First-principles data

PBEsol+DMFT run on Pd4Pt (space group Fmmm) finished: largest screened d-shell local moment in the paramagnetic phase = 0.106 Bohr magnetons, largest equal-time local magnetic moment of any d shell = 0.750 Bohr magnetons, ratio of the quasiparticle effective mass to the band mass = 1.139